Simulation summary

Q: What does r²SCAN give for BeSiS3 [#111]?
A: The net magnetic moment μ is 0.0 μB/atom.

Q: What does r2SCAN+rVV10 give for 2H-WSe2?
A: The net magnetic moment μ is 0.0 μB/atom.

Q: What does rev-vdW-DF2 give for HfSe3 [P21/m]?
A: The net magnetic moment μ is 0.0 μB/atom.

Q: What does r²SCAN give for Pd6PH3 [#51]?
A: The net magnetic moment μ is 0.0 μB/atom.

Q: What does r²SCAN give for ZnGa3SnN5 [#4]?
A: The net magnetic moment μ is 0.0 μB/atom.

Q: What does r²SCAN give for BeSiSe3 [Cc]?
A: The net magnetic moment μ is 0.0 μB/atom.

Q: What does r2SCANh give for MgZnIn4Ge2N8 [P-4]?
A: The net magnetic moment μ is 0.0 μB/atom.

Q: What does r2SCAN+rVV10 give for CuNOF4 [I4cm]?
A: The net magnetic moment μ is 0.0 μB/atom.

Task: estimate the r²SCAN result for NbMo2Al [#225].
Answer: net magnetic moment μ 0.0 μB/atom

Task: estimate the GGA-PBEsol result for Nb2Ge [#139].
Answer: net magnetic moment μ 0.0 μB/atom

Task: estimate the HSE result for NiPdO2 [#47].
Answer: net magnetic moment μ 0.0 μB/atom

Q: What does HSE give for Zn2AlTaN4 [#33]?
A: The net magnetic moment μ is 0.0 μB/atom.

Task: estimate the r²SCAN result for RbNaAl2(CN2)4 [#18].
Answer: net magnetic moment μ 0.0 μB/atom

Task: estimate the r2SCAN+rVV10 result for BeCd2ZnAs8 [C222].
Answer: net magnetic moment μ 0.0 μB/atom

Q: What does r2SCAN+U give for Mg4NiO5 [#166] (remark: the magnetic order is undecided)?
A: The net magnetic moment μ is 0.2 μB/atom.

Task: estimate the r²SCAN result for RbBaYWO6 [#129].
Answer: net magnetic moment μ 0.0 μB/atom